Simulation summary

| Compound | Symmetry | System | Method | Result |
|---|---|---|---|---|
| GeSb2S4 | I-4m2, No. 119 | - | PET-OMat-S (machine-learned potential) | lowest optical phonon at the zone centre (negative if imaginary) -168.6 cm⁻¹ |
| Li2O | Fm-3m | +2.4% biaxial strain in the (001) plane | rigid-ion Morse (force field) | lowest optical phonon at the zone centre (negative if imaginary) 456.1 cm⁻¹ |
| hcp rhodium metal | - | under an applied pressure of 6 GPa | LDA | lowest optical phonon at the zone centre (negative if imaginary) 165.2 cm⁻¹ |
| GaBP2 | R3m, No. 160 | biaxial ε∥ = +1%, (0001) plane | GGA-PBE | lowest optical phonon at the zone centre (negative if imaginary) 129.1 cm⁻¹ |
| TiReSi | P-62m, No. 189 | uniaxial [0001] strain of +3% | GGA-PBE | lowest optical phonon at the zone centre (negative if imaginary) 140.6 cm⁻¹ |
| Al2SeS | - | sheet | SevenNet-l3i5+D3(BJ) (machine-learned potential) | lowest optical phonon at the zone centre (negative if imaginary) 56.45 cm⁻¹ |
| InGaS2 | P-3m1 | - | PET-OMAD-S+D3(BJ) (machine-learned potential) | lowest optical phonon at the zone centre (negative if imaginary) 25.24 cm⁻¹ |
| Mg2H2O3 | - | free-standing 2D crystal | GGA-PBEsol | lowest optical phonon at the zone centre (negative if imaginary) 136.2 cm⁻¹ |
| Sn2GeSi | R3m, No. 160 | - | PET-OMAD-S (machine-learned potential) | lowest optical phonon at the zone centre (negative if imaginary) 40.55 cm⁻¹ |
| B2NP | P3m1, No. 156 | - | GGA-PBE | lowest optical phonon at the zone centre (negative if imaginary) 275.2 cm⁻¹ |
| titanium orthosilicate | Cmmm, No. 65 | biaxial ε∥ = +1.5%, (001) plane | LDA | lowest optical phonon at the zone centre (negative if imaginary) 79.39 cm⁻¹ |
| Nb3Mo5N8 | Cm, No. 8 | - | PET-MAD-S 1.6 (machine-learned potential) | lowest optical phonon at the zone centre (negative if imaginary) -120.8 cm⁻¹ |
| strontium nitride chloride | R-3m, No. 166 | biaxial ε∥ = -1.5%, (0001) plane | PET-MAD-S 1.6 (machine-learned potential) | lowest optical phonon at the zone centre (negative if imaginary) 109.9 cm⁻¹ |
| HfAg3 | Pm-3m, No. 221 | - | PET-OMat-S (machine-learned potential) | lowest optical phonon at the zone centre (negative if imaginary) 66.45 cm⁻¹ |
| Hf3TiO8 | P-4m2, No. 115 | - | GGA-PBEsol | lowest optical phonon at the zone centre (negative if imaginary) -162.2 cm⁻¹; mean electronic relative permittivity 5.963; long-wavelength refractive index (mean over directions) 2.442; birefringence (extraordinary less ordinary index) -0.220 |
| BaBrI | F-43m, No. 216 | - | rVV10 | lowest optical phonon at the zone centre (negative if imaginary) 83.52 cm⁻¹ |